Simulation summary

At the AM05 level, Ti-site W (WTi) in L12 TiPt$_{3}$ (1 of 8 replaced) (remark: doubtful) shows a density of states within about 0.4 eV of the Fermi level of 0.925 states/eV per atom.
At the GGA-PBEsol level, the (110) surface of Pd2Au3CuSn6 [C2/m] (8.2 Å film) shows a work function of 4.47 eV.
At the GGA-PBEsol level, the (11-20) surface of Ga3AlP2Sb2 [R3m] (10.2 Å film) shows a surface energy of 0.55 J/m2.
According to vdW-DF2, Ir$_{3}$Pt [C2/m, #12] has a density of states within about 0.4 eV of the Fermi level of 1.114 states/eV per atom.
According to GGA-PBEsol, a neutral Ni monovacancy (VNi) (14-fold site) in RuPt$_{2}$Ni$_{2}$Al$_{5}$ [P4mm, #99] (cell size N$_{atoms}$ = 40) has a density of states within about 0.4 eV of the Fermi level of 0.398 states/eV per atom.
According to r²SCAN, the (010) surface of LiSnBr3 [P21/m] (8.6 Å film) has a mean distance to the nearest neighbour of 2.591 Å, a distance between the film's outermost nuclei of 7.303 Å and a shortest distance between two atoms of 2.495 Å.
At the r²SCAN level, the (0001) surface of Ca2IrZn6 [P-3m1] (11.9 Å film) shows a work function of 4.03 eV.
According to HSEsol, Ir$_{4}$Zn$_{5}$(110) [I4/mmm, #139] (thickness t = 5.6 Å) (remark: doubtful: it includes the strain energy of another functional's geometry) has a surface energy of 2.74 J/m2.
At the HSE level, a film, in (001) orientation, of Ca$_{3}$Mg$_{2}$In$_{2}$ (around 10 Å in thickness, indices relative to the ordered structure's axes, outermost Ca exchanged for Sr) shows a calculated band gap of 0.00 eV.
At the PET-OMat-S (machine-learned potential) level, a neutral Hf-on-V antisite in HfTa2VC3 [R3m] (28-atom cell, from the pure elements) shows a defect formation energy of -0.40 eV.
According to r²SCAN, ordered Hf$_{0.6}$Ti$_{0.4}$C(010) [Immm, #71] (thickness t = 9.0 Å) has a mean distance to the nearest neighbour of 2.203 Å, a distance between the film's outermost nuclei of 6.937 Å and a shortest distance between two atoms of 2.109 Å.
At the r²SCAN level, SrMn$_{2}$C$_{2}$(100) [I4/mmm, #139] (thickness t = 7.1 Å) shows a surface energy of 1.78 J/m2.